Calculated properties

| compound | system | method | remark | etch product desorption energy [eV] |
|---|---|---|---|---|
| amorphous HfO2 with 6.7 F/nm² | reaction HfH4* → Hf vacancy + HfH4(g) at a top Hf atom (originally bonded to 5 F and 1 O), A = 1.19 nm² per surface cell | r²SCAN+rVV10 | not checked against measurements; one patch of a glass that a learned potential made; the surface is metastable, as it has a lower form | 5.29 |
| fluorinated hexagonal wurtzite (P6_3mc) ZnO(10-10) with 11.9 F/nm² | reaction Zn(dmae)2* → Zn vacancy + Zn(dmae)2(g) (dmae = 2-dimethylaminoethoxide) at a top Zn atom (originally bonded to 4 F and 1 O), A = 1.34 nm² per surface cell | ωB97M-V//r²SCAN+rVV10 | not checked against measurements; the surface is metastable, as it has a lower form | 3.68 |